## HF2⁻-induced Ge–Ge cleavage of Ge(OH)3-GeH3 in water (cluster model for Ge), with 3 extra explicit water molecules and 1 M etchant, via an associative route other than the lowest route identified
ωB97M-V/SMD//B3LYP-D4 results
remark: this method missed its lab check; ωB97M-V's barriers for Ge and SiGe are far above those from measured etch rates
effective activation Gibbs energy at 25 °C (maximum rise above the lowest preceding minimum, reactants included): 139.1 kJ mol⁻¹

## the (120) twin boundary in C54 TiSi2, with a the shortest axis and c the longest
r²SCAN + Landauer transport results
remark: this method missed its lab check on pure metals' clean boundaries; a lower structure may exist; may not be converged
specific resistance (resistance × area): 2.01 fΩ m²
mean reflection coefficient for electrons: 56.0 %
G/A (Landauer): 0.2793 ×10¹⁵ S/m²

## alpha-AlF3 (space group #167), S(F) center
DD-RSH-CAM results
remark: the host's gap may be too wide; this method missed its lab check
trap level Et − Ev (2+/1+): 5.47 eV
trap depth Ec − Et (2+/1+): 10.05 eV
trap level Et − Ev (1+/0): 6.96 eV
trap depth Ec − Et (1+/0): 8.56 eV
trap level Et − Ev (0/1-): 9.77 eV
trap depth Ec − Et (0/1-): 5.75 eV

## a single Mo adatom on one layer of pseudomorphic Ti on Ta(110)
PBEsol results
remark: not checked against measurements; the program warned about an electronic state; the added element's arrangement is assumed
hopping barrier along the easiest diffusion direction: 0.564 eV
activation energy for adatom exchange with a surface atom: 0.639 eV

## the gas-phase dissociation ZnH(vinyl) → Zn(vinyl) + H
CCSD(T)//ωB97X-D3(BJ) results
remark: not checked against measurements
BDE(0 K): 3.43 eV

## reaction MoO2Cl2(g) + 1/2 chd(g) → Mo(s) + 1/3 C6H6(g) + CO2(g) + 2 HCl(g), chd: 1,3-cyclohexadiene
CCSD(T) with measured sublimation enthalpies results
298 K reaction enthalpy: 0.04 eV

## a-SiO2 slab with 4.1 surface OH per nm², reaction O-[C3H9Si]* + Hf(NO3)4 → O-Hf(NO3)3* + [C3H9Si]NO3 at a full inhibitor layer of (dimethylamino)trimethylsilane (bound by SiMe3(NMe2) + H* → SiC3H9* + C2H7N; 2.8 per nm²), lateral cell area: 1.45 nm²
rev-vdW-DF2//r²SCAN+rVV10 results
remark: not checked against measurements; one patch of a glass that a learned potential made; the slab has a lower form
ETS relative to the separated reactants: 1.52 eV
transition-state energy relative to the adsorbed state: 2.09 eV
reaction energy from the separated reactants to the adsorbed products: 0.78 eV
overall reaction energy, separated reactants to separated products: 0.18 eV

## La,Ce-codoped polar orthorhombic (Pca2_1) ZrO2 with La on 6.25% and Ce on 3.12% of the cation sites and compensating vacancies on 1.56% of the O sites, no applied stress, one quasirandom Zr29La2CeO63 supercell, single-domain homogeneous reversal by way of the T phase (P4_2/nmc)
r²SCAN+rVV10 results
volume per cation at the transition state: 34.92 Å3
calculated band gap Eg (at the transition state): 2.5 eV

## organosilicate glass (SiCOH) with 25% of its bridges as Si-CH2-Si (Si32C16O48H32 model), one CH4 molecule, most stable location in one simulation box, center-to-nearest-atom distance in undisturbed glass: 2.9 Å, shortest H···H contact: 2.57 Å
r²SCAN on r²SCAN+rVV10 geometries results
remark: not checked against measurements; the glass is a bond-switching model
E_sol (vs. free gas, < 0 if bound): -0.11 eV

## HfF4 (bulk) (space group C2/c), etch reaction HfF4(s) + 2 Hhfac(g) → HfF2(hfac)2(g) + 2 HF(g)
RPBE//r²SCAN+rVV10 results
remark: only r2SCAN+rVV10 has a lab check's verdict
net reaction energy per atom removed: 0.81 eV

## surface reaction Si3H8* → SiH3SiHSiH3* + H* on the Ni-terminated δ-Ni2Si(100) surface (axes b < a < c)
harmonic transition-state theory on RPBE//rev-vdW-DF2 results
remark: the barrier may be too low, as DFT didn't follow the whole path; it probably has a faster way to split
log10 of the reactive uptake coefficient per gas-surface collision at T = 300 °C: 0.0

## the gas-phase reaction Mo(NEtMe)5 → Mo(NHMe)(NEtMe)4 + C2H4
PBE0-D3(BJ) results
remark: not checked against measurements
ΔH_rxn at 298 K: 77.5 kJ mol⁻¹
ΔS(298 K, 1 bar) for the reaction: 158 J/(mol K)

## polar Pca2₁ orthorhombic Hf0.5Zr0.5O2, fully relaxed Hf16Zr16O64 supercell, one special quasi-random structure
r²SCAN+rVV10 results
average QTAIM atomic charge of Hf: 2.73 e
average QTAIM atomic charge of Zr: 2.69 e
average QTAIM atomic charge of O: -1.36 e

## Si substituting for Co at the asymmetric 61.9° grain boundary (1 -5 5)/(-7 -1 1) (Σ17) in fluorite CoSi2, lowest arrangement found, 1.98 antisite atoms per nm²
LAK + Landauer transport results
remark: the same calculation in r2SCAN missed its lab check on pure metals' clean boundaries; includes any change in the boundary's own structure; a lower structure may exist; may not be converged
RA_doped − RA_clean: -1.394 fΩ m²

## a shorted capacitor of tetragonal (P4mm) PbTiO3 (001) between V(001) electrodes, 16 cation planes thick, ending in TiO2 below and PbO above, bcc V strained to fit the film, abrupt single-domain model, polarized away from the top interface, at the interface that the polarization points toward
r²SCAN+rVV10 results
remark: not checked against measurements; the electrode is strained by up to 7.9%
number of contacts per unit area between film O and electrode V atoms: 13.3 per nm²
shortest O(film)–V(electrode) distance: 1.99 Å
mean interfacial bond length between film O and electrode V: 1.99 Å
number of contacts per unit area between film Ti and electrode V atoms: 33.2 per nm²
shortest Ti(film)–V(electrode) distance: 2.71 Å
mean interfacial bond length between film Ti and electrode V: 2.85 Å

## an adlayer of OH on Si-terminated PtSi(011) (axes b < a < c), 1.58 nm² cell
optB88-vdW//rev-vdW-DF2 results
remark: not checked against measurements; the surface itself rearranges; may be far too high, as forms that rebuild the surface were set aside
mean reaction energy per adsorbate for forming the adlayer from H2O(g) and H2(g), at 6.3 nm⁻²: -1.37 eV
mean reaction energy per adsorbate for forming the adlayer from H2O(g) and H2(g), at 11.4 nm⁻²: -1.04 eV